perovskite BaZrO3 with 1 La for Ba and 1 Na for Ba in 8 formula units, lowest arrangement found, stress-free, space group P-4m2, pseudocubic axes a ≤ b ≤ c; DFT (LDA) (remark: the same calculation in r2SCAN+rVV10 missed its lab check); soft-mode frequency (E ∥ a): 64 1/cm; soft-mode frequency along the b axis: 64 1/cm; c-axis soft-mode frequency: 60 1/cm; soft-mode fraction of the ionic dielectric constant along a: 0.15; soft-mode share of the b-axis lattice permittivity: 0.15; fraction of the c-axis ionic permittivity due to the soft mode: 0.26
rutile TiO2 with 2 La for Ti and 1 O vacancy in 8 formula units, lowest arrangement found, (110) film at +2% biaxial strain, space group P1, the ideal rutile cell's axes a ≤ b; DFT (LDA) (remark: the same calculation in r2SCAN+rVV10 missed its lab check; the rutile cell is partly reconstructed; for one orientation of the dopants; r2SCAN+rVV10 missed a lab check of how strain shifts anatase's soft mode; undoped rutile TiO2 comes out much too soft); soft-mode frequency (E ∥ a): 210 1/cm; soft-mode fraction of the ionic dielectric constant along a: 0.09
Zr-site co-substituted BaZrO3 perovskite (1 Mg + 2 Nb, 8-f.u. cell), lowest arrangement found, stress-free, space group P4/m, pseudocubic axes a ≤ b ≤ c; r²SCAN+rVV10 (remark: this method missed its lab check; its symmetry isn't settled); soft-mode frequency (E ∥ a): 109 1/cm; soft-mode frequency along the b axis: 84 1/cm; c-axis soft-mode frequency: 84 1/cm; soft-mode fraction of the ionic dielectric constant along a: 0.45; soft-mode share of the b-axis lattice permittivity: 0.13; fraction of the c-axis ionic permittivity due to the soft mode: 0.13
(W, N) co-doped rutile TiO2 with 1 W replacing Ti and 2 N replacing O in 16 formula units, lowest arrangement found, stress-free, space group Fmm2, the ideal rutile cell's axes a ≤ b; DFT-PBEsol (remark: the same calculation in r2SCAN+rVV10 missed its lab check; the cell is polar, so this may be a frozen ferroelectric's response; undoped rutile TiO2 comes out much too soft); soft-mode frequency (E ∥ a): 41 1/cm; soft-mode frequency along the b axis: 41 1/cm; c-axis soft-mode frequency: 98 1/cm; soft-mode fraction of the ionic dielectric constant along a: 0.55; soft-mode share of the b-axis lattice permittivity: 0.55; fraction of the c-axis ionic permittivity due to the soft mode: 0.16
rutile TiO2/ZrO2 (101) superlattice, 3 and 1 cation planes in turn, stress-free, space group P21/c, the ideal rutile cell's axes; DFT-PBEsol (remark: the same calculation in r2SCAN+rVV10 missed its lab check; the rutile cell can't hold a distortion that may lower it; undoped rutile TiO2 comes out much too soft); soft-mode frequency (E ∥ a): 20 1/cm; soft-mode frequency along the b axis: 38 1/cm; c-axis soft-mode frequency: 20 1/cm; soft-mode fraction of the ionic dielectric constant along a: 0.84; soft-mode share of the b-axis lattice permittivity: 0.66; fraction of the c-axis ionic permittivity due to the soft mode: 0.87